{"compound": "WCrK2N4", "space_group": "P1", "method": "r2SCAN meta-GGA", "cohesive energy with spin-orbit coupling [eV/atom]": 4.62}
{"compound": "PtRb4P2", "space_group": "R-3m", "method": "r2SCAN+rVV10", "cohesive energy with spin-orbit coupling [eV/atom]": 2.75}
{"compound": "OsHCl6", "space_group": "P-1", "method": "r2SCAN+rVV10", "cohesive energy with spin-orbit coupling [eV/atom]": 2.93}
{"compound": "WLu2O6", "space_group": "P212121", "method": "r2SCAN meta-GGA", "cohesive energy with spin-orbit coupling [eV/atom]": 6.92}